Formula & System & Method & Remark & C_Q(⁶⁷Zn) [MHz] \\
\hline
reduced-density amorphous InGaZnO$_4$ (ρ = 4.75 g cm⁻³) & Zn atom (bonded to 4 O; 2.64 Å from the defect) at interstitial H (charge -1; as a hydroxyl; nearest metals Zn at 2.5 Å, In at 2.6 Å, Zn at 2.6 Å, In at 3.0 Å and Zn at 3.0 Å) & LAK on r²SCAN geometries & such values missed their lab check; a learned potential made the glass; it may ionize in a larger cell; metals trap two of the electrons, and in HSE06 such forms are almost never as stable as charge +1 & 26.1 \\